First-principles data

Compound; Space group; System; Method; Result
A15 PtTa₃; -; -; BEEF-vdW; density of states within about 0.4 eV of the Fermi level 1.020 states/eV per atom
YRh3Sn2; P6mm; neutral Rh-on-Sn antisite, 36-atom cell; DFT-PBEsol; density of states within about 0.4 eV of the Fermi level 0.533 states/eV per atom
SnGe8C; Cm; neutral Ge interstitial, 30-atom cell; BEEF-vdW; density of states within about 0.4 eV of the Fermi level 0.189 states/eV per atom
Au₂Ir₆TaY₇; I4mm, #107; close pair; DFT-PBEsol; "density of states within about 0.4 eV of the Fermi level 0.593 states/eV per atom; interaction energy of the pair (negative for attraction) -0.637 eV"
AsC₂SbZr₄; P6̄m2, #187; Zn-for-As substitution, 1 in 4; DFT-PBEsol; density of states within about 0.4 eV of the Fermi level 0.492 states/eV per atom
Al₃Au₂Hf₃Ir; P31m, #157; neutral Hf antisite on the Au site, 27-atom cell; DFT-PBEsol; density of states within about 0.4 eV of the Fermi level 0.570 states/eV per atom
rock-salt titanium(III) nitride; Fm3̄m, #225; Pd-for-Ti substitution, 12.5% Pd; LAK; density of states within about 0.4 eV of the Fermi level 0.520 states/eV per atom
HfNbCN; P3m1; -; LAK; density of states within about 0.4 eV of the Fermi level 0.306 states/eV per atom
gersdorffite (nickel arsenide sulfide); P2₁3, #198; neutral S antisite on the Ni site, 24-atom cell; DFT-HSE06; density of states within about 0.4 eV of the Fermi level 0.356 states/eV per atom
Co₃H₂K₂O₁₀V₂; C2/m, #12; N-for-O substitution (site 4 of 4), 1 in 20; HSE12; "density of states within about 0.4 eV of the Fermi level 0.000 states/eV per atom; net spin moment of the cell 19 μB; largest spin moment on one atom 3.175 μB"
HfTi3As2P2; P3m1; -; DFT-HSE06; density of states within about 0.4 eV of the Fermi level 0.275 states/eV per atom
BaEuCu2Ga4; Amm2; -; PBEsol+U+SOC; "density of states within about 0.4 eV of the Fermi level 0.452 states/eV per atom; largest spin moment on one atom 6.716 μB; largest orbital moment on one atom, in size 0.030 μB"